Computed values

| formula | space group | case | theory | remark | result |
|---|---|---|---|---|---|
| As2BaPt | Cmcm, orthorhombic | - | PBEsol with spin–orbit coupling | - | superconducting critical temperature Tc at μ* = 0.10 1.6 K; superconducting critical temperature Tc at μ* = 0.16 0.50 K |
| Al2AsCuSe2 | I-4m2, tetragonal | conduction-band electrons | r2SCAN with spin–orbit coupling | - | peak relaxation-time-normalized power factor at 300 K 4.0 ×10¹⁰ W/(m K² s); peak relaxation-time-normalized power factor at 600 K 15 ×10¹⁰ W/(m K² s); peak relaxation-time-normalized power factor at 900 K 37 ×10¹⁰ W/(m K² s) |
| CrPSeS3 | C2/m | - | r2SCAN+rVV10 | - | phonon contribution to the Helmholtz free energy (T = 50 K) 48 meV/atom; phonon contribution to the Helmholtz free energy (T = 100 K) 45 meV/atom; phonon contribution to the Helmholtz free energy (T = 200 K) 32 meV/atom; phonon contribution to the Helmholtz free energy (T = 298 K) 9 meV/atom; phonon contribution to the Helmholtz free energy (T = 600 K) -100 meV/atom; phonon contribution to the Helmholtz free energy (T = 1000 K) -302 meV/atom |
| anticotunnite lithium oxide | - | conduction-band electrons | HSE06 with spin–orbit coupling | - | Seebeck coefficient (1e+18 cm⁻³ doping, 600 K) -552 μV K⁻¹; Seebeck coefficient (1e+19 cm⁻³ doping, 600 K) -355 μV K⁻¹; Seebeck coefficient (1e+20 cm⁻³ doping, 600 K) -171 μV K⁻¹; Seebeck coefficient (1e+21 cm⁻³ doping, 600 K) -49 μV K⁻¹ |
| InSbS | C2/m | holes | r2SCAN with spin–orbit coupling | The undoped crystal's own electrons and holes change the coefficient by 10 μV/K or more up to 10¹⁸ per cm³ at 900 K, and the second set's often at heavier doping and lower temperature too. Those values hang on the gap, and on giving electrons and holes the same relaxation time. r2SCAN usually makes a gap too narrow. HSE06 gives these bands a gap of 1.34 eV | peak relaxation-time-normalized power factor at 300 K 5.9 ×10¹⁰ W/(m K² s); peak relaxation-time-normalized power factor at 600 K 15 ×10¹⁰ W/(m K² s); peak relaxation-time-normalized power factor at 900 K 26 ×10¹⁰ W/(m K² s) |
| Pb3Ga3SbSi2O14 | P321 | - | DFT-r2SCAN | has imaginary modes | most negative phonon frequency -32 cm-1; maximum phonon frequency 1013 cm-1; highest zone-centre LO frequency 1006 cm-1 |
| Al5P3S3 | Pmm2, orthorhombic | - | DFT-r2SCAN | - | elastic constant C11 138 GPa; elastic constant C12 15.5 GPa; elastic constant C13 41.6 GPa; elastic constant C22 123 GPa; elastic constant C23 38.5 GPa; elastic constant C33 88.5 GPa |
| Ge3NaP3 | Pmc21, orthorhombic | - | DFT-r2SCAN | signs depend on the cell's orientation | SHG coefficient d33 -27.1 pm/V; SHG coefficient d32 9.36 pm/V; SHG coefficient d31 -6.20 pm/V |
| As4Sn3 | P-43m, cubic | at 600 K | r2SCAN+rVV10 | - | frequency ω at which the normalized cumulative κL of 100 nm grains reaches 50% 47 cm-1; frequency ω at which the normalized cumulative κL of 100 nm grains reaches 90% 103 cm-1 |
| Ag4Hg3Se9Sn2 | P1, triclinic | p-type transport | r2SCAN with spin–orbit coupling | The undoped crystal's own electrons and holes change the coefficient by 10 μV/K or more up to 10¹⁸ per cm³ at 600 K and up to 10¹⁹ at 900 K, and the second set's often at heavier doping and lower temperature too. Those values, of which some even have their sign reversed, hang on the gap, and on giving electrons and holes the same relaxation time. r2SCAN usually makes a gap too narrow. HSE06 gives these bands a gap of 0.95 eV | Seebeck coefficient (1e+18 cm⁻³ doping, 600 K) 348 μV K⁻¹; Seebeck coefficient (1e+19 cm⁻³ doping, 600 K) 450 μV K⁻¹; Seebeck coefficient (1e+20 cm⁻³ doping, 600 K) 266 μV K⁻¹; Seebeck coefficient (1e+21 cm⁻³ doping, 600 K) 118 μV K⁻¹ |
| alpha-Ga4GeO8 | - | - | DFT-r2SCAN | - | axial thermal expansivity (1/a)(da/dT) at 300 K 5.2 10⁻⁶/K; b-axis CTE at 300 K 4.8 10⁻⁶/K; linear thermal expansion coefficient along the c axis at 300 K 5.2 10⁻⁶/K |
| Bi4S3Se3 | Pmc21, orthorhombic | - | DFT-HSE06 | - | high-frequency relative permittivity 13.0; index of refraction 3.60; linear birefringence 0.602; normal-incidence reflectance below the band gap 0.319; electronic polarizability αe 50.7 Å³ per formula unit |
| Ca6S5 | C2/m, monoclinic | - | r2SCAN+rVV10 and r2SCAN | - | frequency of the strongest IR mode 243 cm-1; integrated IR intensity (strongest peak) 1184 km/mol; sum of IR intensities 5144 km/mol; highest LO frequency of the IR-active modes 325 cm-1 |
| PN2H | P2/c | - | DFT-r2SCAN | without LO-TO splitting | highest optical phonon frequency at Γ 3490 cm-1 |
| half-Heusler titanium nickel tin | - | - | DFT-r2SCAN | - | maximum Pockels coefficient r_max 0.61 pm/V; max. electro-optic FOM (n³r) 60.5 pm/V; max. EO figure of merit n³r/εr (εr parallel to the field) 2.12 pm/V; index of refraction 4.631 |
| ordered ZnTe0.25Se0.5S0.25 | I-42m, tetragonal | at 300 K | DFT-r2SCAN | - | frequency ω at which the normalized cumulative κL of 100 nm grains reaches 50% 54 cm-1; frequency ω at which the normalized cumulative κL of 100 nm grains reaches 90% 123 cm-1 |